Calculated properties

We ran scalar-relativistic Hartree-Fock on the isolated neutral Ni–Nb diatomic system (most stable electronic state found, E = 0 for the dissociated atoms) (remark: not checked against measurements) and found that its interaction energy (0.25 Å apart) is 11605.5 eV, its interaction energy (0.3 Å apart) is 7469.6 eV, its interaction energy (0.35 Å apart) is 4999.4 eV, its interaction energy (0.4 Å apart) is 3486.9 eV, its interaction energy (0.45 Å apart) is 2482.6 eV and its interaction energy (0.5 Å apart) is 1813.0 eV. When the isolated neutral K–Re diatomic system (most stable electronic state found, E = 0 for the dissociated atoms) is calculated with scalar-relativistic CCSD(T) (remark: not checked against measurements; lacks spin-orbit coupling, which matters here), the interaction energy (1 Å apart) is 143.8 eV, the interaction energy (1.1 Å apart) is 92.60 eV, the interaction energy (1.2 Å apart) is 61.14 eV, the interaction energy (1.3 Å apart) is 41.09 eV, the interaction energy (1.4 Å apart) is 27.78 eV and the interaction energy (1.5 Å apart) is 18.72 eV. We ran scalar-relativistic r²SCAN on the isolated neutral Sn–Hg diatomic system (most stable electronic state found, E = 0 for the dissociated atoms) (remark: not checked against measurements) and found that its interaction energy (0.9 Å apart) is 526.6 eV, its interaction energy (1 Å apart) is 336.3 eV, its interaction energy (1.1 Å apart) is 219.3 eV, its interaction energy (1.2 Å apart) is 143.7 eV, its interaction energy (1.3 Å apart) is 93.39 eV and its interaction energy (1.4 Å apart) is 60.48 eV. We ran scalar-relativistic ωB97M-V on the isolated neutral Ne–Mn diatomic system (most stable electronic state found, E = 0 for the dissociated atoms) (remark: not checked against measurements) and found that its interaction energy (2.6 Å apart) is 0.210 eV, its interaction energy (2.8 Å apart) is 0.118 eV, its interaction energy (3 Å apart) is 0.061 eV and its interaction energy (3.25 Å apart) is 0.023 eV. We ran scalar-relativistic LDA on the isolated neutral Al–Hf diatomic system (most stable electronic state found, E = 0 for the dissociated atoms) (remark: not checked against measurements; lacks spin-orbit coupling, which matters here) and found that its interaction energy (0.9 Å apart) is 170.6 eV, its interaction energy (1 Å apart) is 111.3 eV, its interaction energy (1.1 Å apart) is 72.52 eV, its interaction energy (1.2 Å apart) is 46.94 eV, its interaction energy (1.3 Å apart) is 30.29 eV and its interaction energy (1.4 Å apart) is 19.55 eV. We ran scalar-relativistic ωB97M-V on the isolated neutral H–Si diatomic system (most stable electronic state found, E = 0 for the dissociated atoms) (remark: not checked against measurements) and found that its interaction energy (1.2 Å apart) is -1.930 eV. When the isolated neutral Pd–Tl diatomic system (most stable electronic state found, E = 0 for the dissociated atoms) is calculated with scalar-relativistic LDA (remark: not checked against measurements; lacks spin-orbit coupling, which matters here), the interaction energy (1.1 Å apart) is 196.1 eV, the interaction energy (1.2 Å apart) is 127.3 eV, the interaction energy (1.3 Å apart) is 82.61 eV, the interaction energy (1.4 Å apart) is 53.11 eV, the interaction energy (1.5 Å apart) is 33.15 eV and the interaction energy (1.6 Å apart) is 20.02 eV. When the isolated neutral As–Cs diatomic system (most stable electronic state found, E = 0 for the dissociated atoms) is calculated with scalar-relativistic MP2 (remark: not checked against measurements), the interaction energy (2.2 Å apart) is 1.837 eV, the interaction energy (2.4 Å apart) is 0.796 eV, the interaction energy (2.6 Å apart) is -0.032 eV and the interaction energy (2.8 Å apart) is -0.560 eV.